DFT results

DFT-r2SCAN run on ordered Ga0.875Al0.125Sb [F-43m] finished: temperature coefficient of the conduction band edge at 300 K (fixed lattice) = -0.08 meV/K, fixed-lattice zero-point renormalisation of the conduction band edge = -7 meV, electron–phonon renormalisation of the conduction band minimum at 300 K with fixed lattice parameters = -26 meV
DFT-r2SCAN run on wurtz-stannite Ag2CdSnS4 finished: temperature coefficient of the conduction band edge at 300 K (fixed lattice) = -0.11 meV/K, fixed-lattice zero-point renormalisation of the conduction band edge = -33 meV, electron–phonon renormalisation of the conduction band minimum at 300 K with fixed lattice parameters = -54 meV